Computed values

GAM run on SrSbO2Cl (Cmcm) finished: E_form = -1.96 eV/atom
PET-MAD-S 1.6 (machine-learned potential) run on Ir4Sn3Pb5 (P-43m) finished: E_form = -0.05 eV/atom
rSCAN run on TaTiW2 (Fm-3m) finished: E_form = 0.00 eV/atom
DFT-LDA run on YSi2TaSe8 (I-4m2) (remark: doubtful: it includes the strain energy of another functional's geometry) finished: E_form = -0.62 eV/atom
HSE06+D3(BJ) run on TiClBr3 (Cc) finished: E_form = -1.55 eV/atom
GGA-PBEsol run on CuAlF6 (R-3) finished: E_form = -2.40 eV/atom
r²SCAN run on HfNb2Ni6Ga3 (Immm) finished: E_form = -0.43 eV/atom
SOGGA run on Sr2Mn4PbGe3 (Amm2) finished: E_form = -0.17 eV/atom
DFT-LDA run on FeNi2Te3 (R-3c) (remark: doubtful: it includes the strain energy of another functional's geometry) finished: E_form = -0.08 eV/atom
r²SCAN run on CdBe4Te5 (I-4m2) finished: E_form = -0.45 eV/atom
r²SCAN run on Al3NP2 (Imm2) finished: E_form = -0.88 eV/atom
DFT-LDA run on AgAlGeO4 (I-4) (remark: doubtful: it includes the strain energy of another functional's geometry) finished: E_form = -2.00 eV/atom
r²SCAN run on Cd2Hg4STe5 (P3m1) finished: E_form = -0.31 eV/atom
GGA-PBEsol run on InAlPAs (P-4m2) finished: E_form = -0.34 eV/atom
vdW-DF-C09 run on CaLuNi2As2 (P-3m1) (remark: doubtful: it includes the strain energy of another functional's geometry) finished: E_form = -0.92 eV/atom
r²SCAN+SOC run on YPd3Ga4 (P4/mmm) finished: E_form = -0.64 eV/atom
rSCAN run on ScInSb2Te6 (R3m) (remark: doubtful: it includes the strain energy of another functional's geometry) finished: E_form = -0.49 eV/atom
HSE run on Sb3GaN4 (P3m1) (remark: doubtful: it includes the strain energy of another functional's geometry) finished: E_form = 0.54 eV/atom
PBEsol+D3 run on Cs3NaAu4 (Pm-3m) finished: E_form = 0.28 eV/atom
MACE-MPA-0 (machine-learned potential) run on SrIrRhS6 (P312) finished: E_form = -0.53 eV/atom
HSE run on Ga4BSb5 (Imm2) (remark: doubtful: it includes the strain energy of another functional's geometry) finished: E_form = -0.07 eV/atom
r²SCAN-L run on Pd2Tl3 (P-3m1) finished: E_form = -0.14 eV/atom
PET-MAD-S 1.6 (machine-learned potential) run on K4SSe (P4/mmm) finished: E_form = -1.31 eV/atom
GGA-PBEsol run on NbPt2Zn3 (P4/mmm) finished: E_form = -0.38 eV/atom